Calculated properties

DFT (PBE) predicts that ZrNbTi2O8 (C222) (+1.6% biaxial strain in the (010) plane) has a total energy per atom referenced to zero strain of 4.732 meV per atom and a mean in-plane stress σ∥ (positive = tensile) of 3.949 GPa. DFT (PBEsol) predicts that ordered Sn0.25Ge0.125Si0.625 (Pm) (under biaxial strain of +4.5% in the (100) plane) has a total energy per atom referenced to zero strain of 41.81 meV per atom and a mean in-plane stress σ∥ (positive = tensile) of 5.739 GPa. DFT (PBEsol) gives Ba2ZrPbO6 (P4/mmm) (-1.2% biaxial strain in the (001) plane) a total energy per atom referenced to zero strain of 4.356 meV per atom and a mean in-plane stress σ∥ (positive = tensile) of -3.953 GPa. PET-OMAD-S (machine-learned potential) gives ordered Si0.5Sn0.5 (Cm) (under biaxial strain of -0.75% in the (001) plane) a total energy per atom referenced to zero strain of 0.874 meV per atom and a mean in-plane stress σ∥ (positive = tensile) of -0.697 GPa. TPSS gives Cd1 S3 Zn2 (P3m1) (-3.6% uniaxial deformation along [1-100]) a total energy per atom referenced to zero strain of 7.520 meV per atom and a uniaxial tensile stress (negative in compression) of -2.333 GPa. GFN1-xTB (tight binding) predicts that Cu (Fm-3m) (ε_biax = +1.6% in the (001) plane, all other strains zero) has a total energy per atom referenced to zero strain of 3.256 meV per atom and a mean in-plane stress σ∥ (positive = tensile) of 2.201 GPa. DFT (PBEsol) predicts that ordered In0.25Ga0.25Al0.5N (P-42m) (under biaxial strain of -0.5% in the (001) plane) has a total energy per atom referenced to zero strain of 0.458 meV per atom and a mean in-plane stress σ∥ (positive = tensile) of -1.171 GPa. MACE-MPA-0 (machine-learned potential) gives ordered ScGe0.5Si0.5 (Amm2) (ε_biax = +1% in the (001) plane, all other strains zero) a total energy per atom referenced to zero strain of 2.730 meV per atom and a mean in-plane stress σ∥ (positive = tensile) of 2.291 GPa. DFT (PBEsol) gives CsCNS (Pnma) (-1% biaxial strain in the (001) plane) a total energy per atom referenced to zero strain of 0.440 meV per atom and a mean in-plane stress σ∥ (positive = tensile) of -0.221 GPa. PET-MAD-S 1.6+D3(BJ) (machine-learned potential) gives S (P3_221) (+1.5% uniaxial deformation along [1-100]) a total energy per atom referenced to zero strain of 0.162 meV per atom and a uniaxial tensile stress (negative in compression) of 0.132 GPa. MACE-MPA-0 (machine-learned potential) predicts that Ga1 Mn1 Ni2 (I4/mmm) (-3% uniaxial deformation along [100]) has a total energy per atom referenced to zero strain of 3.399 meV per atom and a uniaxial tensile stress (negative in compression) of -3.003 GPa. DFT (PBEsol) predicts that kyawthuite (BiSbO4) (C2/c) (under biaxial strain of -1% in the (001) plane) has a total energy per atom referenced to zero strain of 2.162 meV per atom and a mean in-plane stress σ∥ (positive = tensile) of -2.469 GPa. SevenNet-l3i5 (machine-learned potential) predicts that Ga3PAs2 (Imm2) (+2.25% shear strain between [010] and [100]) has a total energy per atom referenced to zero strain of 0.815 meV per atom and a τ_shear of 0.516 GPa. PET-MAD-S 1.6+D3(BJ) (machine-learned potential) gives ordered YGaAl0.5In0.5N3 (P1) (under biaxial strain of -0.8% in the (001) plane) a total energy per atom referenced to zero strain of 1.441 meV per atom and a mean in-plane stress σ∥ (positive = tensile) of -2.177 GPa. PBE+D3(BJ) gives ordered Ge0.5Si0.5O2 (Cmmm) (strained +1.12% in shear between [001] and [100]) a total energy per atom referenced to zero strain of 0.699 meV per atom and a τ_shear of 2.274 GPa. MACE-MPA-0 (machine-learned potential) predicts that MgSnGe2Sb4 (Cm) (+3% uniaxial strain along [010], other dimensions held) has a total energy per atom referenced to zero strain of 4.598 meV per atom and a uniaxial tensile stress (negative in compression) of 1.721 GPa. bond-order (force field) gives Cd2 Te3 Zn1 (Cmc2_1) (ε_biax = +2% in the (010) plane, all other strains zero) a total energy per atom referenced to zero strain of 7.493 meV per atom and a mean in-plane stress σ∥ (positive = tensile) of 1.810 GPa. MACE-MPA-0 (machine-learned potential) predicts that ordered Hf0.5Zr0.5O2 (P-4m2) (ε_biax = -1.5% in the (001) plane, all other strains zero) has a total energy per atom referenced to zero strain of 9.475 meV per atom and a mean in-plane stress σ∥ (positive = tensile) of -9.060 GPa. MACE-MPA-0 (machine-learned potential) predicts that Na4 O5 Te1 (P-1) (under biaxial strain of +2.4% in the (001) plane) has a total energy per atom referenced to zero strain of 4.502 meV per atom and a mean in-plane stress σ∥ (positive = tensile) of 2.127 GPa. SevenNet-0+D3(BJ) (machine-learned potential) gives As1 Ta1 (I4_1md) (under biaxial strain of -1.5% in the (001) plane) a total energy per atom referenced to zero strain of 6.027 meV per atom and a mean in-plane stress σ∥ (positive = tensile) of -3.656 GPa. DFT-LDA predicts that Mo1 Te4 Zr1 (P-6m2) (ε_biax = +4.5% in the (0001) plane, all other strains zero) has a total energy per atom referenced to zero strain of 40.50 meV per atom and a mean in-plane stress σ∥ (positive = tensile) of 5.120 GPa. PBE+D3(BJ) predicts that a freestanding sheet of Ge1 S1 Se1 (both in-plane lattice constants changed by +2%) has a total energy per atom referenced to zero strain of 9.135 meV per atom and an average in-plane stress σ2D (+ tensile, − compressive) of 1.953 N/m. PW91 predicts that C1 P2 Sc2 Zn2 (P-6m2) (ε_biax = -3.6% in the (0001) plane, all other strains zero) (remark: doubtful: it includes the strain energy of another functional's geometry) has a total energy per atom referenced to zero strain of 33.50 meV per atom. PET-OMat-S (machine-learned potential) predicts that Fe1 Pt3 (P4/mmm) (uniaxial strain ∥ [100]: +1.6%, transverse dimensions constant) has a total energy per atom referenced to zero strain of 3.220 meV per atom and a uniaxial tensile stress (negative in compression) of 4.303 GPa.